Calculated properties

L12 VRh3, +0.8% isotropic strain within the (001) plane by LDA (remark: doubtful: the average over energy may be far from the value at the Fermi level itself, and can even change the other way) -> density of states within about 0.2 eV of the Fermi energy 0.622 states/eV per atom
FePdPtAu5 (Pmm2) by PBEsol+DMFT (remark: not the ground state) -> largest paramagnetic-state d-shell local moment at long times 2.812 μB, max. d-shell μ_inst 2.890 μB
Al2Ga2S5Se (C2) by r2SCAN -> transverse sound velocity v_t of the polycrystalline aggregate 3.306 km s⁻¹, elastic-constant Debye temperature T_D 418.1 K
MgNa2SnSe4 (I-4) by PBEsol -> orientationally averaged effective hole mass (harmonic average) 0.549 m_e, C11 51.46 GPa, C12 22.10 GPa, C13 21.70 GPa, C33 16.43 GPa
Zr2MnRh (Cmmm) by MACE-MPA-0 (machine-learned potential) -> minimum optical phonon frequency ω_min at the Γ point (imaginary modes negative) 91.76 cm-1
BaAgZn2 (R-3m) by HISS -> computed bandgap energy 0.00 eV
Cs2GeCl2At2 (I4/mmm) by PBEsol -> V/N 38.5 Å³ per atom
cinnabar (HgS) (P3221), at 2 GPa by TPSS -> orientationally averaged effective hole mass (harmonic average) 1.072 m_e
V2Nb2O7 (C2/m), on the lattice of V2Ti2O7 by r2SCAN -> density of states within about 0.4 eV of the Fermi energy 0.363 states/eV per atom, spin polarisation of the electronic states near the Fermi level 60.37 %, highest spin moment of any atom 2.147 μB
PtAgCu6 (P4/mmm) by rev-vdW-DF2 (remark: doubtful) -> density of states within about 0.2 eV of the Fermi energy 0.271 states/eV per atom
TaRhCoHg (I-4m2) by HSE06 (remark: doubtful: it includes the strain energy of another functional's geometry) -> formation enthalpy 0.01 eV per atom
Hf2Rh6C (Fm-3m) by PBEsol+SOC -> density of states within about 0.2 eV of the Fermi energy 0.647 states/eV per atom
KBaMo6S6 (P-6) by PBEsol -> minimum optical phonon frequency ω_min at the Γ point (imaginary modes negative) 61.34 cm-1
tetragonal SrSnO3 (I4/mcm), -3.6% uniaxial strain along [110], other dimensions held by MACE-MPA-0 (machine-learned potential) -> elastic strain energy 14.53 meV atom⁻¹, longitudinal stress in uniaxial tension (+) or compression (−) -9.918 GPa
InGa5Al2As8 (C2), at 3 GPa by HSE06 -> V/N 22.7 Å³ per atom
Al6Si5 (R-3c) by HSE06 -> unit-cell parameter a 11.27 Å, c lattice constant 11.46 Å, ρ_calc 2.390 g cm⁻³, mean NN distance 2.455 Å, shortest Si–X distance (X in the first shell) 2.369 Å, d_max from Si to its first coordination shell 2.595 Å
PbHgTe2 (C2/m), C2/m ordering by MACE-MPA-0 (machine-learned potential) -> formation enthalpy -0.21 eV per atom
Cu2CoO3 (Pmmn) by HSE06 (remark: doubtful) -> total magnetic moment per atom 0.17 μB/atom
CoZr4N5 (I4/m), collinear AFM, moments changing sign from one (101) plane to the next by r2SCAN+rVV10 (remark: doubtful: it includes the strain energy of another functional's geometry) -> E − E(FM start) -18.47 meV per Co atom
Mg2CuAlS4 (I-42m) by PBEsol -> minimum optical phonon frequency ω_min at the Γ point (imaginary modes negative) 86.91 cm-1, relative permittivity ε_r (electronic contribution, averaged over directions) 5.338, static refractive index n(0) averaged over directions 2.310, optical birefringence (extraordinary minus ordinary) -0.081
SbGaO2S (P4mm) by RS-DDH -> computed minimum vertical band gap 3.394 eV
TaCo2 (Fd-3m) by WC -> total magnetic moment per atom 0.18 μB/atom
Hf3NbCu4 (P4/mmm) by PBEsol -> V/N 15.9 Å³ per atom
Hf3SSe2Te3 (P3m1), +1.6% biaxial strain in the (0001) plane by OFR2 -> computed bandgap energy 0.00 eV